Simulation summary

Calculations on FrCmO₂ in P6₃/mmc with r2SCAN yield an electron density-of-states effective mass of 1.1 m0, a conduction band effective density of states N_c at 300 K of 2.7e+19 cm^-3, a ΔE to next CB (same spin) of 0.00 eV, a hole effective mass m_p* of 9.0 m0, an effective hole mass for density of states calculations of 12 m0 and a valence band effective density of states N_v at 300 K of 1.1e+21 cm^-3.